Simulation summary

the (001) orthorhombic VB surface (Pnma, No. 62) (4.3 Å thick film) was studied in GGA-PBEsol, where its N(E) within ~0.2 eV of EF equals 0.864 states/eV per atom.
MoIr2Rh4Ga (P4/mmm) was studied in HSE, where its aggregate shear-wave velocity VS equals 3.365 km/s and its ΘD (elastic) equals 464.6 K.
Within MACE-MPA-0 (machine-learned potential), BaSrRu2O6 (Imm2) is found to have an atomic volume of 13.0 Å³/atom.
cubic RhMo3 (Pm-3n, No. 223) was studied in SevenNet-0 (machine-learned potential), where its ΔEf equals -0.16 eV/atom.
hexagonal Rh5Ru7 (P-6m2, No. 187) was studied in GGA-PBEsol, where its cell length a equals 2.692 Å and its c equals 25.61 Å.
Ag replacing Au (Ag_Au) (8-fold site) in tetragonal Au6Mg (P4/mmm, No. 123) (1/24 substitution) was studied in PET-OMat-S (machine-learned potential), where its substitution energy E_sub equals 0.08 eV.
The (010) surface of Ti2ZnGe3 (Amm2) (9.1 Å film) was studied in LDA, where its N(E) within ~0.2 eV of EF equals 0.827 states/eV per atom.
An isolated sheet of monoclinic TiHf2Se4Te2 (C2/m, No. 12) (2-layer slab) was studied in rev-vdW-DF2, where its N(E) within ~0.2 eV of EF equals 0.261 states/eV per atom.
K2CuPbN6O12 (Fmmm) was studied in r²SCAN (remark: doubtful: this method may have relaxed the cell to another structure than the given one), where its N(E) within ~0.4 eV of EF equals 0.098 states/eV per atom and its spin polarization ratio near the Fermi energy equals -79.64 %.
the (0001) rhombohedral PdCo surface (R-3m, No. 166) (8.4 Å thick film) was studied in HSE12s (remark: doubtful: the run may have ended in a false, metastable or unconverged electronic or spin state), where its work function equals 4.58 eV.
Within ωB97X, Sb replacing Te (Sb_Te) (site 1 of 2) in trigonal W2SSeTe2 (P3m1, No. 156) (doped with 25% antimony) (remark: doubtful) is found to have a net spin magnetization integrated over the cell of 0.040 μB and a largest single-site spin moment (m_max) of 0.050 μB.
Pb replacing In (Pb_In) in tetragonal InMg2NaSe4 (I-42m, No. 121) (1/5 substitution) was studied in HSE, where its cell length a equals 6.237 Å, its c equals 11.83 Å, its ⟨d⟩ from the doped site to its 4 NNs equals 2.781 Å and its relative variation of the volume per atom equals 1.253 %.